Computed values

DFT-r2SCAN predicts that an O atom (bonded to 2 In and 1 Ga; 3.71 Å from the defect) at an O vacancy (charge +2; the missing O was bonded to 2 In and 1 Ga; nearest metals In at 2.6 Å, In at 2.6 Å, Zn at 2.8 Å, In at 2.9 Å and Ga at 3.1 Å) in a-InGaZnO4 model prepared by cooling at 270 K/ps (remark: such values missed their lab check; a learned potential made the glass) has a C_Q(¹⁷O) of 4.29 MHz and an EFG asymmetry parameter η of 0.44.